Simulation summary

Experimentally, RbBr (Fm-3m) has a band gap of 7.4 eV (rocksalt). Within HSE06, rock-salt rubidium bromide (space group Fm3̄m) is found to have a calculated smallest direct gap of 5.417 eV. an orthorhombic ordered Sn₀.₅Si₀.₅O₂(100) slab (space group Pmn2₁) (8.9-Å-thick slab) was studied in r²SCAN, where its calculated smallest direct gap equals 1.026 eV.